At the vdW-DF level, sulfur in P21/c shows a harmonic mean of the directional hole effective masses of 1.692 m₀.
At the r2SCAN level, NaBiPb2O6 in C2/m shows a harmonic mean of the directional hole effective masses of 2.134 m₀.
At the TASK level, BaPdS2 in Cmcm (remark: doubtful) shows a harmonic mean of the directional hole effective masses of 1.281 m₀.
At the vdW-DF-C09 level, lutetium niobate in I41/amd shows a harmonic mean of the directional hole effective masses of 1.432 m₀.
According to PBEsol, Ca2NiPdO6 in R-3 (R-3 order with 100% unlike pairs) (remark: doubtful) has a harmonic mean of the directional hole effective masses of 5.937 m₀.
According to PBEsol, ordered Ga0.875Al0.125N in Cm (under 8 GPa pressure) has a harmonic mean of the directional hole effective masses of 0.557 m₀.
At the TM level, AlGaS2Te in Pmm2 (+4.5% shear strain between [100] and [001]) shows a harmonic mean of the directional hole effective masses of 2.106 m₀.
According to r2SCAN+rVV10, SrPbLa2CoTe2O12 in R3 (remark: doubtful) has a harmonic mean of the directional hole effective masses of 7.704 m₀.
According to r2SCAN+rVV10, Cs2Cu2HfSe4 in C222 (remark: doubtful) has a harmonic mean of the directional hole effective masses of 2.236 m₀.
According to HSE06, SnHg3S4 in P-43m (-1% biaxial strain in the (001) plane) (remark: doubtful) has a harmonic mean of the directional hole effective masses of 0.934 m₀.
According to r2SCAN, Nb2Co2GaSb in I-42d has a harmonic mean of the directional hole effective masses of 0.564 m₀.
At the HSE06+D3(BJ) level, C10H6Ga2F4N4 in C2/m (-1.5% uniaxial strain along [001]) (remark: doubtful) shows a harmonic mean of the directional hole effective masses of 2.105 m₀.
According to rMGGAC, ordered LiMg0.5Cd0.5P in P-4m2 has a harmonic mean of the directional hole effective masses of 0.388 m₀.
According to r2SCAN, ordered Cd0.2Hg0.4Zn0.4S in C2221 has a harmonic mean of the directional hole effective masses of 0.297 m₀.
At the LDA level, Na2AgP in Cmcm (remark: doubtful) shows a harmonic mean of the directional hole effective masses of 0.441 m₀.
According to vdW-DF-C09, Pb4Sn3Te7 in R3m (remark: doubtful) has a harmonic mean of the directional hole effective masses of 0.077 m₀.
According to r2SCAN, RbCoO2 in P63/mmc has a harmonic mean of the directional hole effective masses of 4.301 m₀, a GH of 85.15 GPa, a polycrystalline Young's modulus (Hill) of 212.6 GPa, an elastic stiffness coefficient c11 of 297.4 GPa and an elastic stiffness coefficient c12 of 85.40 GPa.
According to HLE17, MgGa2SnO6 in R3 has a harmonic mean of the directional hole effective masses of 1.999 m₀.
At the rVV10 level, SiH3Br in Cmc21 (remark: doubtful) shows a harmonic mean of the directional hole effective masses of 1.314 m₀.
According to vdW-DF-C09, BaSb3 in P21/c (remark: doubtful: the gap is so narrow that the bands may be inverted) has a harmonic mean of the directional hole effective masses of 0.312 m₀.
At the r2SCAN level, CaRuO4 in I41/amd shows a harmonic mean of the directional hole effective masses of 3.324 m₀ and a maximum site-projected spin moment of 1.072 μ_B.
At the optB88-vdW level, GeCO4 in I-4 (remark: doubtful) shows a harmonic mean of the directional hole effective masses of 3.026 m₀.
According to r2SCAN, karrooite (magnesium dititanate) in Cmcm (-0.8% biaxial strain parallel to (010)) has a harmonic mean of the directional hole effective masses of 1.049 m₀, an energy difference ΔE with respect to the unstrained lattice of 1.585 meV atom⁻¹ and an average of the two in-plane principal stresses (tension taken as positive) of -2.524 GPa.
According to mTASK, Rb2SnSeTe in P21/m has a harmonic mean of the directional hole effective masses of 0.634 m₀.